DFT results

According to r2SCAN, Ni5Pd (151) (Cmmm, orthorhombic) has a surface formation energy of 2.10 J/m2.
At the r2SCAN level, MoNiP6 (100) (C2/m, monoclinic) shows a surface formation energy of 0.66 J/m2.
At the r2SCAN level, a dilute As dopant in FeNi3Si4 (R3, rhombohedral) shows an As solution enthalpy of 1.35 eV, a solution energy of As at the solubility limit of 1.47 eV, a volume change per As solute atom of 4.6 Å^3 and a ΔH_sol(saturation) − ΔH_sol(elemental reference) of 0.12 eV.
According to r²SCANh, HoGaO3 (P6_3cm, hexagonal) (remark: 4f levels left out) has a theoretical energy gap of 4.56 eV.
At the r²SCAN+U level, MgVSiO4 (P4122) shows an E_f of -2.86 eV/atom.
At the r²SCAN+U level, monoclinic titanium niobium oxide shows a rigidity modulus of 68 GPa and a Young's modulus of 180 GPa.
According to HSE06, KInTe2 (I4/mcm) has a theoretical direct band gap of 1.99 eV and a bandgap calculated with spin–orbit coupling (SOC) of 1.57 eV.
At the r2SCAN level, the (110) surface of InN (F-43m) shows an E_vac − E_VBM of 5.27 eV.
At the r²SCAN+rVV10 level, Ba2HfS6 (P2_1, monoclinic) (spin polarization neglected) shows a volume per atom of 26.8 Å³/atom.
At the r2SCAN level, Mo3AlB8 (P6/mmm, hexagonal) shows an E_f of -0.24 eV/atom.
According to r2SCAN, CsSiAsTe (P-1) has a net spin moment of 0.00 Bohr magnetons per atom.
At the r2SCAN level, CaMgAl2Si2N6 (010) (Pc, monoclinic) shows a semilocal ionization energy of 5.01 eV and an electron affinity (semilocal DFT) of 0.72 eV.
At the PET-MAD level, the (001) surface of Co4Al2CAs (P4mm) shows an E_ads(H2O, molecular) (MLIP energies and geometries) of -0.07 eV.
According to r2SCAN, Ti4Sn2N3 (P-3m1, trigonal) has a volumetric mass density of 6.23 g/cm3, a decomposition energy (negative if stable) of 95 meV per atom, an atomization energy per atom of 5.70 eV/atom and a density of states at the Fermi level of 0.61 per eV per atom.
According to DD-RSH-CAM with spin-orbit coupling, SrPbIn2Ge8N14 (P3, trigonal) has a theoretical bandgap difference (lowest direct − fundamental, DD-RSH-CAM) of 0.19 eV.
According to r2SCAN, Pb3Hf2O10 (010) (Pca2_1, orthorhombic) has a surface formation energy of 1.31 J/m2.